Simulation summary

## LiMgN (F-43m), (110) surface, 8.8 Å film
sX-LDA results
remark: doubtful: it includes the strain energy of another functional's geometry
surface energy γ: 1.66 J m⁻²

## V3Ag2 (110) (I4/mmm), 6.4-Å-thick slab
DFT-PBEsol results
surface energy γ: 1.94 J m⁻²

## VCr2 (001) (I4/mmm), 8.6-Å-thick slab
PET-OMat-S (machine-learned potential) results
surface energy γ: 3.45 J m⁻²

## Ni2B (311) (Fm-3m), 8.7-Å-thick slab
WC results
remark: doubtful: it includes the strain energy of another functional's geometry
surface energy γ: 2.76 J m⁻²

## Nb2WMo6 (100) (C2/m), 12.1-Å-thick slab
r2SCAN+SOC results
remark: doubtful: it includes the strain energy of another functional's geometry
surface energy γ: 3.22 J m⁻²

## Na3Ba3AsSb2 (P-62m), (10-10) surface, 21.6 Å film
optB86b-vdW results
remark: doubtful: it includes the strain energy of another functional's geometry
surface energy γ: 0.70 J m⁻²

## ZrTi6Ge4 (0001) (R-3m), 21.1-Å-thick slab
DFT-r2SCAN results
surface energy γ: 1.83 J m⁻²

## SrCuInSe3 (P21/m), (010) surface, 4.0 Å film
PET-MAD-S 1.6+D3(BJ) (machine-learned potential) results
surface energy γ: 0.50 J m⁻²

## Cs2BaCd2Se4 (C2/m), (010) surface, 6.7 Å film
r2SCAN+SOC results
remark: doubtful: it includes the strain energy of another functional's geometry
surface energy γ: 0.49 J m⁻²

## InGaWO6 (100) (P-421m), 7.0-Å-thick slab
PET-OMat-S (machine-learned potential) results
surface energy γ: 0.92 J m⁻²

## Ta3W4Mo (110) (P4/mmm), 4.5-Å-thick slab
DFT-r2SCAN results
surface energy γ: 3.20 J m⁻²

## Fe5Sb4 (110) (I4/m), 13.1-Å-thick slab
PET-OMat-S (machine-learned potential) results
surface energy γ: 0.37 J m⁻²

## Pt2NiAgAl6 (11-20) (P3m1), 4.2-Å-thick slab
SOGGA results
remark: doubtful: it includes the strain energy of another functional's geometry
surface energy γ: 1.61 J m⁻²

## La5YAs6 (010) (C2/m), 6.4-Å-thick slab
PET-OMAD-S (machine-learned potential) results
surface energy γ: 0.96 J m⁻²

## La4N2O3 (010) (C2/m), 7.3-Å-thick slab
SevenNet-0+D3(BJ) (machine-learned potential) results
surface energy γ: 1.10 J m⁻²

## C14 TiCr2 (10-10) (P63/mmc), 4.2-Å-thick slab
SevenNet-l3i5 (machine-learned potential) results
surface energy γ: 1.93 J m⁻²

## MgZn5O6 (C2/m), (100) surface, 19.1 Å film
r2SCAN+D4 results
surface energy γ: 1.05 J m⁻²

## VMoTaO6 (P-421m), (001) surface, 17.1 Å film
HSE12 results
remark: doubtful: it includes the strain energy of another functional's geometry
surface energy γ: 2.26 J m⁻²

## BaMgS2 (100) (Pnma), 3.6-Å-thick slab
DFT-PBEsol results
surface energy γ: 0.59 J m⁻²

## Ag3Al (C2/m), (100) surface, 4.0 Å film
DFT-HSE06 results
remark: doubtful: it includes the strain energy of another functional's geometry
surface energy γ: 0.90 J m⁻²

## ScZr2Co (Pnma), (110) surface, 7.6 Å film
DFT-PBEsol results
surface energy γ: 1.77 J m⁻²

## In6P5As (100) (C2), 12.5-Å-thick slab
DFT-PBEsol results
surface energy γ: 0.69 J m⁻²

## BaSrNCl (11-20) (R3m), 11.8-Å-thick slab
DFT-PBEsol results
surface energy γ: 0.58 J m⁻²

## Cs2SiH6 (110) (Fm-3m), 5.9-Å-thick slab
DFT-PBEsol results
surface energy γ: 0.18 J m⁻²

## IrCo4Al5 (110) (P4/mmm), 6.1-Å-thick slab
DFT-HSE06 results
remark: doubtful: it includes the strain energy of another functional's geometry
surface energy γ: 2.48 J m⁻²

## Bi3Se3O (0001) (P63/m), 12.1-Å-thick slab
DFT-HSE06 results
remark: doubtful: it includes the strain energy of another functional's geometry
surface energy γ: 0.16 J m⁻²

## Au3Cu (100) (I4/mmm), 9.9-Å-thick slab
DFT-HSE06 results
remark: doubtful: it includes the strain energy of another functional's geometry
surface energy γ: 1.05 J m⁻²

## U2SbN2 (100) (I4/mmm), 5.7-Å-thick slab
PET-OMat-S (machine-learned potential) results
surface energy γ: 1.28 J m⁻²

## TaNbWSi6 (Fmm2), (110) surface, 8.0 Å film
DFT-PBEsol results
surface energy γ: 2.64 J m⁻²

## NiAgCu2 (I4/mmm), (100) surface, 9.3 Å film
TM results
remark: doubtful: it includes the strain energy of another functional's geometry
surface energy γ: 1.95 J m⁻²

## ZrMo3C2N2 (010) (C2/m), 4.4-Å-thick slab
PET-OMat-S (machine-learned potential) results
surface energy γ: 2.36 J m⁻²

## AuAg4In (C2/m), (100) surface, 13.0 Å film
PET-OMat-S (machine-learned potential) results
surface energy γ: 0.82 J m⁻²